DFT results

1. atomic Ni adsorbed on Al/Ni-terminated NiAl(110) precovered with 7.5 Al(CH3) per nm², 0.94 nm² cell: rev-vdW-DF2 d(Ni_ads–Al_surf), shortest 2.28 Å, minimum Ni(ads)-Ni(surf) bond distance 2.58 Å